tetragonal Pt$_5$InSi (#123) / r2SCAN, from the Fermi surface / mean plasma frequency 4.61 eV
ErPtSi (Pnma) / r2SCAN, from the Fermi surface / mean plasma frequency 4.22 eV
hexagonal La$_3$Ga (#194) / PBE, from the Fermi surface / mean plasma frequency 3.42 eV
LuPt2Si (Pnma) / r2SCAN, from the Fermi surface / mean plasma frequency 3.14 eV